Calculations on the reaction O(surface) + F2(g) → 2 F(surface) + 1/2 O2(g) on initially bare amorphous InGaZnO₄ surface after substitution of 2 F for each of 7.7 O atoms per nm² (1.16 nm² cell) with HSE06//r2SCAN+rVV10 (remark: not checked against measurements; a rebuilt layer, which a real surface needn't reach; one patch of a glass that a learned potential made) yield a mean energy change of the reaction on going from zero to this coverage of -4.70 eV.
With r2SCAN+rVV10, we obtain for the band of the Hf-O stretch of OH bonded to Hf (mixed with the bend of OH bonded to Hf; the 2nd highest in wavenumber of 3 such; one mode per cell) at the reacting site before the step Hf-O-H* + HfCl4 → Hf-O-HfCl3* + HCl (earlier: HfCl4 binds at O-H and loses Cl as HCl, then H2O replaces the grafted group's Cl with OH, releasing HCl (three times)) on α-cristobalite SiO₂(101) surface with 4.9 single silanol groups per nm² (1.6 nm² cell) (remark: not checked against measurements; less sure, as it couples to atoms that were held) an I_IR per cell (E ⊥ surface) of 0.9 km/mol.